Computed values

C40 tantalum disilicide(11-20) [P6422, No. 181], 5.6 Å film
functional: r2SCAN+SOC
E_vac − EF: 4.17 eV
experiment: TaSi2 (P6222): work function = 4.71 eV (298 K)

Sc4RhGa3 [P4/mmm], (110) surface, 11.6 Å film
functional: r2SCAN+SOC
E_vac − EF: 3.99 eV

hexagonal Sn2ZnHf6(10-10) [P-62m, No. 189], 6.6 Å film
functional: HSE06 hybrid DFT
E_vac − EF: 3.89 eV

iron arsenide (FeAs), (001)-cut slab, about 9 Å thick, with Bi for the outermost As
functional: r2SCAN meta-GGA
remark: doubtful
E_vac − EF: 4.33 eV

tetragonal Ga4V2Ca(101) [I4/mmm, No. 139], 4.0 Å film
functional: DFT (PBEsol)
E_vac − EF: 4.57 eV

rhombohedral Sc2SbSe(11-20) [R-3m, No. 166], 9.9 Å film
functional: HSE06 hybrid DFT
E_vac − EF: 3.49 eV

monoclinic In2CuSb2(001) [P21/c, No. 14], 11.2 Å film
functional: r2SCAN+D4+SOC
E_vac − EF: 3.96 eV

orthorhombic Ni3La3Ge2(110) [Cmcm, No. 63], 7.8 Å film
functional: BEEF-vdW
E_vac − EF: 3.09 eV

SrCa4Mg [P4/mmm], (101) surface, 11.6 Å film
functional: DFT (PBEsol)
E_vac − EF: 2.80 eV

Ta4W5 [I4/mmm], (101) surface, 6.1 Å film
functional: r2SCAN meta-GGA
E_vac − EF: 4.06 eV

TaRhCuGa [F-43m], (110) surface, 10.8 Å film
functional: optB88-vdW
E_vac − EF: 4.92 eV

Fe6Ga2Al [C2/m], (100) surface, 5.9 Å film
functional: DFT (PBEsol)
E_vac − EF: 3.98 eV

cubic AgIrSc2(110) [Fm-3m, No. 225], 9.3 Å film
functional: r2SCAN meta-GGA
E_vac − EF: 3.78 eV

monoclinic Cu7Ni3(010) [C2/m, No. 12], 5.3 Å film
functional: r2SCAN+rVV10
E_vac − EF: 4.91 eV

PdNb, (100)-cut slab, about 9 Å thick (on the ordered crystal's own axes)
functional: optB88-vdW
E_vac − EF: 4.63 eV

rhombohedral ZrScN2(11-20) [R-3m, No. 166], 8.0 Å film
functional: r2SCAN meta-GGA
E_vac − EF: 2.22 eV